Na6MnS4 in P63mc / r²SCAN / electric field gradient Vzz at Mn: 0.25 ×10²¹ V/m² / Mn quadrupolar asymmetry parameter ηQ: 0.00 / absolute value of the nuclear quadrupole coupling constant of manganese: 2.01 MHz / frequency of the uppermost Mn NQR line: 0.603 MHz
NbPd5As in P4/mmm / r²SCAN / electric field gradient Vzz at Nb: 3.34 ×10²¹ V/m² / Nb quadrupolar asymmetry parameter ηQ: 0.00 / absolute value of the nuclear quadrupole coupling constant of niobium: 25.8 MHz / frequency of the uppermost Nb NQR line: 4.30 MHz / electric field gradient Vzz at As: 6.45 ×10²¹ V/m² / As quadrupolar asymmetry parameter ηQ: 0.00
YZnGe in P-6m2 / r²SCAN / electric field gradient Vzz at Y: 1.67 ×10²¹ V/m² / Y quadrupolar asymmetry parameter ηQ: 0.00 / electric field gradient Vzz at Zn: 1.52 ×10²¹ V/m² / Zn quadrupolar asymmetry parameter ηQ: 0.00 / absolute value of the nuclear quadrupole coupling constant of zinc: 4.48 MHz / frequency of the uppermost Zn NQR line: 1.34 MHz
TiNb2Ir9 in P4/mmm / r²SCAN / electric field gradient Vzz at Ti: 0.20 ×10²¹ V/m² / Ti quadrupolar asymmetry parameter ηQ: 0.00 / absolute value of the nuclear quadrupole coupling constant of titanium: 1.21 MHz / frequency of the uppermost Ti NQR line: 0.259 MHz
SrGdAgSe2S in Cmcm / r²SCAN+rVV10 / electric field gradient Vzz at S: -4.22 ×10²¹ V/m² / S quadrupolar asymmetry parameter ηQ: 0.72 / absolute value of the nuclear quadrupole coupling constant of sulfur: 7.09 MHz / frequency of the uppermost S NQR line: 3.84 MHz
Ti3Pt4In in Pmma / r²SCAN / electric field gradient Vzz at In: -2.50 ×10²¹ V/m² / In quadrupolar asymmetry parameter ηQ: 0.55 / absolute value of the nuclear quadrupole coupling constant of indium: 46.6 MHz / frequency of the uppermost In NQR line: 7.57 MHz
Rb2PuO2Br4 in C2/m / r²SCAN+U / electric field gradient Vzz at Rb: 0.35 ×10²¹ V/m² / Rb quadrupolar asymmetry parameter ηQ: 0.89 / absolute value of the nuclear quadrupole coupling constant of rubidium: 1.12 MHz / frequency of the uppermost Rb NQR line: 0.631 MHz / electric field gradient Vzz at O: 2.37 ×10²¹ V/m² / O quadrupolar asymmetry parameter ηQ: 0.06
Ca2Rh5InGe2 in P4/mbm / r²SCAN / electric field gradient Vzz at Ca: -1.91 ×10²¹ V/m² / Ca quadrupolar asymmetry parameter ηQ: 0.80 / absolute value of the nuclear quadrupole coupling constant of calcium: 1.88 MHz / frequency of the uppermost Ca NQR line: 0.376 MHz / electric field gradient Vzz at In: 4.87 ×10²¹ V/m² / In quadrupolar asymmetry parameter ηQ: 0.00